First-principles data

Q: What does r²SCAN give for Hf4Ni3Rh (Pmm2)?
A: The current spin polarization P (majority minus minority) is 0.00 %, the lowest plasma frequency ωp along any direction is 3.34 eV, the highest Drude plasma frequency along any direction is 3.56 eV, the ρ × λ is 14.8 10⁻¹⁶ Ω m², the best-axis resistivity scaling figure of merit ρ0 × λ is 14.4 10⁻¹⁶ Ω m² and the resistivity–mean free path product along the least favorable axis is 15.5 10⁻¹⁶ Ω m².

Task: estimate the r²SCAN+U result for Ti2VO4 (Cmmm).
Answer: maximum magnetic moment on an individual atom 1.87 Bohr magnetons, volume magnetization μ0M 0.00 T and energy by which FM order is favored over the best competing order -39 meV per magnetic atom

Q: What does r²SCANh give for Ba3CdTa2O9 (P-3m1)?
A: The volume per atom is 14.4 Å3/atom.

Task: estimate the an independent-particle absorption spectrum (r²SCAN, shifted to HSE06's gap) result for pyrochlore La2Hf2O7 (Fd-3m) (gap: HSE06, wavelength: 589, thickness: 500).
Answer: calculated energy of the absorption threshold above the fundamental gap 0.16 eV, n(589 nm) 2.03 and birefringence at a wavelength of 589 nm 0.000